crystal, symmetry, case, theory, result, experimental value
BiO₂ (bismuth dioxide), C2/c, -, hybrid DFT (HSE06), computed least direct gap 2.35 eV; computed band gap with spin-orbit coupling 2.22 eV; density 8.95 g/cm³; energy above competing phases 28 meV/atom, "optical gap = 2.0 eV (monoclinic, powder, UV-Vis diffuse reflectance)"
AlSiCN, P3m1, -, DD-r2SCANH, excess of the least direct gap over the band gap by DD-r2SCANH 0.85 eV, -
NdOCl, P4/nmm, "(001) surface, sites: 1", "RPA, on RPBE's structures", adsorption energy of NH3 in the RPA -0.95 eV, -
tetragonal Heusler Rh₂CoSb, -, -, DFT (r2SCAN), formation energy -0.24 eV/atom, -